DFT results

formula; space group; theory; E_f [eV per atom]
Ta2CN2; Cmcm; PBE; -0.44
Cu3Au-type Zr3In; -; r2SCAN; -0.30